According to r2SCAN, grain boundary diffusion of Ru along the Σ5 (310)[001] symmetric tilt grain boundary in fcc Cu (remark: this method missed its lab check) has an energy difference between substitutional Ru and the most stable state of Ru there of 0.00 eV, an energy difference between the substitutional Ru–vacancy pair on Cu sites and the most stable state of Ru there of 0.70 eV and a relative energy of the Ru interstitial or interstitialcy, referenced to the most stable Ru state there of 0.32 eV.